Zr2TiPt2Ni (space group P21/m); DFT-PBEsol (remark: doubtful: the cell and its end members may not have kept one structure); ΔH_mix relative to Ti3Pt2Ni (P21/m) and Zr3Pt2Ni (P21/m): 20.91 meV/atom